Simulation summary

HSEsol predicts that a Br-on-S substitution (3-fold site) in TlCuHfS3 [Cmcm, No. 63] (1 out of 18) (remark: doubtful) has a calculated largest gap near EF of 1.308 eV, a total spin moment per cell of 0.999 μ_B and a maximum atom-resolved spin moment of 0.142 μ_B.
PBEsol predicts that AcOH [F-43m, No. 216] has a calculated largest gap near EF of 3.503 eV and a calculated HOMO-LUMO energy gap ΔEHL of 3.503 eV.
DD-r2SCANH gives Li substituting for Na in NaMgLaTeO6 [P21/m] (1 in 4) a calculated largest gap near EF of 5.793 eV and a calculated HOMO-LUMO energy gap ΔEHL of 5.793 eV.
r2SCAN gives BaCdOPo [P63mc, No. 186] a calculated largest gap near EF of 1.216 eV and a calculated HOMO-LUMO energy gap ΔEHL of 1.216 eV.
HSE06 predicts that a Zn-on-Cu substitution in RbK3Cu2As2 [Pm, No. 6] (1 out of 8) has a calculated largest gap near EF of 1.270 eV and a calculated HOMO-LUMO energy gap ΔEHL of 0.000 eV.
HSE06 predicts that GeAs2Te4 [R-3m] has a calculated largest gap near EF of 0.464 eV and a calculated HOMO-LUMO energy gap ΔEHL of 0.464 eV.
HSE06 predicts that NaLiS [P4/nmm, No. 129] has a calculated largest gap near EF of 4.213 eV and a calculated HOMO-LUMO energy gap ΔEHL of 4.213 eV.
r2SCAN+rVV10 gives a Fe-on-Ge substitution in Sr3Ga3Ge2TaO14 [P321, No. 150] (1 out of 4) a calculated largest gap near EF of 1.411 eV and a calculated HOMO-LUMO energy gap ΔEHL of 0.804 eV.
HSE06 gives a neutral missing Si atom (site 1 of 2) in Ge3Si2 [I-4m2, No. 119] (30 atoms/cell) a calculated largest gap near EF of 0.224 eV and a calculated HOMO-LUMO energy gap ΔEHL of 0.000 eV. As measured, Si0.4Ge0.6 (alloy, amorphous) has an optical gap of 1.41 eV (film, hydrogenated alloy).
r2SCAN+rVV10 gives a Se-on-S substitution (site 1 of 2) in Cd2OS [Cm, No. 8] (Se doping level: 25%) a calculated largest gap near EF of 0.355 eV and a calculated HOMO-LUMO energy gap ΔEHL of 0.355 eV.
HSE06 gives a neutral Te vacancy (next to 3 Cd and 1 Zn) in Cd3ZnSTe3 [Amm2] (32-atom cell) a calculated largest gap near EF of 1.596 eV and a calculated HOMO-LUMO energy gap ΔEHL of 1.596 eV.
DD-RSH-CAM predicts that V substituting for Zr in Zr2N2O [Immm] (under +3% of biaxial strain in the (100) plane (on the ordered crystal's own axes), 10% V) (remark: doubtful) has a calculated largest gap near EF of 3.502 eV.